Mn2FeP3O12 (space group C2/c)
functional: r2SCAN+U
rms displacement u_rms of Mn along [100] at T = 298 K: 0.065 Å
rms vibrational amplitude of Mn in the b direction at 298 K: 0.072 Å
rms thermal displacement of Mn atoms parallel to c at 298 K: 0.074 Å
rms displacement u_rms of Fe along [100] at T = 298 K: 0.066 Å
rms vibrational amplitude of Fe in the b direction at 298 K: 0.092 Å
rms thermal displacement of Fe atoms parallel to c at 298 K: 0.102 Å

gallium phosphite (Ga2(HPO3)3) (space group P63/m)
functional: DFT (r2SCAN)
highest phonon frequency ω_max: 2541 1/cm
DOS-weighted average phonon frequency ω_av: 663 1/cm
Debye temperature from the mean phonon frequency: 1272 K
largest gap in the vibrational density of states (VDOS): 1249 1/cm
zero-point energy (ZPE): 123.3 meV atom⁻¹
heat capacity per unit mass at constant volume and 298 K: 0.639 kJ/(kg K)

UFe4Al8 (space group I4/mmm)
functional: DFT (r2SCAN)
rms thermal displacement of U atoms parallel to c at 298 K: 0.065 Å
square root of the mean-square displacement (MSD) of U along an axis normal to c at 298 K: 0.065 Å
rms thermal displacement of Fe atoms parallel to c at 298 K: 0.063 Å
square root of the mean-square displacement (MSD) of Fe along an axis normal to c at 298 K: 0.066 Å
rms thermal displacement of Al atoms parallel to c at 298 K: 0.077 Å
square root of the mean-square displacement (MSD) of Al along an axis normal to c at 298 K: 0.073 Å

ZnCu2GeTe3S (space group Cm), at 300 K
functional: r2SCAN+rVV10
frequency at 50% cumulative lattice thermal conductivity for 100 nm grains: 47 1/cm
frequency at 90% cumulative lattice thermal conductivity for 100 nm grains: 84 1/cm

Li6GeBr8 (space group Fm-3m)
functional: DFT (r2SCAN)
remark: without LO-TO splitting
maximum zone-center phonon frequency (no LO-TO splitting): 348 1/cm

CdHg2SeS2 (space group Cmc21)
functional: r2SCAN + spin-orbit coupling
remark: The undoped crystal's own electrons and holes change the coefficient by 10 μV/K or more up to 10¹⁹ per cm³ at 600 K and up to 10²⁰ at 900 K, and the second set's often at heavier doping and lower temperature too. Those values, of which some even have their sign reversed, hang on the gap, and on giving electrons and holes the same relaxation time. r2SCAN usually makes a gap too narrow. HSE06 gives these bands a gap of 0.79 eV
intrinsic Seebeck coefficient at 300 K: -399 μV/K
intrinsic Seebeck coefficient at 600 K: -195 μV/K
intrinsic Seebeck coefficient at 900 K: -137 μV/K

Al2CaSe4 (space group Cccm)
functional: r2SCAN+rVV10
rms displacement u_rms of Ca along [100] at T = 298 K: 0.144 Å
rms vibrational amplitude of Ca in the b direction at 298 K: 0.125 Å
rms thermal displacement of Ca atoms parallel to c at 298 K: 0.119 Å
rms displacement u_rms of Al along [100] at T = 298 K: 0.083 Å
rms vibrational amplitude of Al in the b direction at 298 K: 0.109 Å
rms thermal displacement of Al atoms parallel to c at 298 K: 0.112 Å

InCdPSe (space group R3m), negative charge carriers (e⁻)
functional: r2SCAN + spin-orbit coupling
thermopower at 300 K for a doping level of 1e+18 cm⁻³: -185 μV/K
thermopower at 300 K for a doping level of 1e+19 cm⁻³: -59 μV/K

Mg3AsN (space group P4/mbm), holes
functional: HSE06 + spin-orbit coupling
thermopower at 900 K for a doping level of 1e+18 cm⁻³: 633 μV/K
thermopower at 900 K for a doping level of 1e+19 cm⁻³: 436 μV/K
thermopower at 900 K for a doping level of 1e+20 cm⁻³: 251 μV/K
thermopower at 900 K for a doping level of 1e+21 cm⁻³: 127 μV/K

MgHg4Te5 (space group I-4m2), electrons
functional: r2SCAN + spin-orbit coupling
remark: The undoped crystal's own electrons and holes change the coefficient by 10 μV/K or more up to 10¹⁸ per cm³ at 300 K, up to 10¹⁸ at 600 K and up to 10¹⁹ at 900 K, and the second set's often at heavier doping and lower temperature too. Those values hang on the gap, and on giving electrons and holes the same relaxation time. r2SCAN usually makes a gap too narrow. HSE06 gives these bands a gap of 0.22 eV
peak τ-scaled power factor σS²/τ at 300 K: 0.52 ×10¹⁰ W/(m K² s)
peak τ-scaled power factor σS²/τ at 600 K: 1.9 ×10¹⁰ W/(m K² s)
peak τ-scaled power factor σS²/τ at 900 K: 3.6 ×10¹⁰ W/(m K² s)

double perovskite Ba2MgWO6 (space group Fm-3m), electrons
functional: HSE06 + spin-orbit coupling
thermopower at 900 K for a doping level of 1e+18 cm⁻³: -774 μV/K
thermopower at 900 K for a doping level of 1e+19 cm⁻³: -576 μV/K
thermopower at 900 K for a doping level of 1e+20 cm⁻³: -378 μV/K
thermopower at 900 K for a doping level of 1e+21 cm⁻³: -186 μV/K

K2ZnSe2O6 (space group R-3m)
functional: DFT (r2SCAN)
K-projected mean phonon frequency: 125 1/cm
Zn-projected mean phonon frequency: 155 1/cm
Se-projected mean phonon frequency: 260 1/cm
O-projected mean phonon frequency: 404 1/cm

alpha-copper gallium oxide
functional: DFT (r2SCAN)
specific heat capacity at 300 K: 0.470 kJ/(kg K)

Mo2SeS3 (space group P3m1)
functional: r2SCAN + spin-orbit coupling
remark: The undoped crystal's own electrons and holes change the coefficient by 10 μV/K or more up to 10¹⁹ per cm³ at 900 K, and the second set's often at heavier doping and lower temperature too. Those values hang on the gap, and on giving electrons and holes the same relaxation time. r2SCAN usually makes a gap too narrow. HSE06 gives these bands a gap of 1.16 eV
relaxation-time-normalized electrical conductivity of the undoped crystal at 600 K: 0.0029 ×10¹⁸ per Ω m s
relaxation-time-normalized electrical conductivity of the undoped crystal at 900 K: 0.065 ×10¹⁸ per Ω m s

SrCa2Rh (space group Cmcm), Ca 2p3/2 core level
functional: hybrid DFT (HSE06)
binding energy relative to the Fermi level: 345.12 eV

C6H12Cl2GeSe2 (space group Cmc21), negative charge carriers (e⁻)
functional: r2SCAN + spin-orbit coupling
thermopower at 600 K for a doping level of 1e+18 cm⁻³: -698 μV/K
thermopower at 600 K for a doping level of 1e+19 cm⁻³: -500 μV/K
thermopower at 600 K for a doping level of 1e+20 cm⁻³: -303 μV/K
thermopower at 600 K for a doping level of 1e+21 cm⁻³: -117 μV/K

L12 NbRu3 (space group Pm-3m)
functional: DFT (r2SCAN)
average linear CTE at 1000 K: 9.0 ppm/K
average linear CTE at 1300 K: 9.2 ppm/K

AgLuSe2 (space group P212121), at 300 K
functional: DFT (r2SCAN)
frequency at 50% cumulative lattice thermal conductivity for 100 nm grains: 28 1/cm
frequency at 90% cumulative lattice thermal conductivity for 100 nm grains: 89 1/cm

SiO2 (space group R-3), holes
functional: r2SCAN + spin-orbit coupling
remark: The holes are so heavy that they may hop rather than move in bands, which the calculation assumes
peak τ-scaled power factor σS²/τ at 300 K: 7.9 ×10¹⁰ W/(m K² s)
peak τ-scaled power factor σS²/τ at 600 K: 9.2 ×10¹⁰ W/(m K² s)
peak τ-scaled power factor σS²/τ at 900 K: 10 ×10¹⁰ W/(m K² s)

MgCa2As2 (space group Cmc21)
functional: r2SCAN and r2SCAN+rVV10
maximum Pockels coefficient r_max: 1.72 pm/V
largest EO figure of merit n³r: 37.3 pm/V
maximum n³r/ε with ε along the applied field: 2.48 pm/V

BaSr2MgSi2O8 (space group P-3m1), holes
functional: HSE06 + spin-orbit coupling
thermopower at 900 K for a doping level of 1e+18 cm⁻³: 855 μV/K
thermopower at 900 K for a doping level of 1e+19 cm⁻³: 657 μV/K
thermopower at 900 K for a doping level of 1e+20 cm⁻³: 459 μV/K
thermopower at 900 K for a doping level of 1e+21 cm⁻³: 261 μV/K

Sn4GeSe5 (space group I4), negative charge carriers (e⁻)
functional: HSE06 + spin-orbit coupling
peak τ-scaled power factor σS²/τ at 300 K: 12 ×10¹⁰ W/(m K² s)
peak τ-scaled power factor σS²/τ at 600 K: 33 ×10¹⁰ W/(m K² s)
peak τ-scaled power factor σS²/τ at 900 K: 61 ×10¹⁰ W/(m K² s)

Pt2Ta (space group Cmcm)
functional: PBEsol + spin-orbit coupling
λ_e-ph: 0.38
share of the total EPC constant due to the three lowest-frequency phonon branches: 40 %
SC transition temperature (Tc): 0.10 K
superconducting Tc from anisotropic theory: 0.11 K
McMillan superconducting critical temperature: 0.13 K
Allen-Dynes superconducting critical temperature: 0.13 K

InGaSeS (space group P-3m1), at 600 K
functional: r2SCAN+rVV10
50% quantile of the κ_L-weighted phonon frequency distribution: 52 1/cm
90% quantile of the κ_L-weighted phonon frequency distribution: 97 1/cm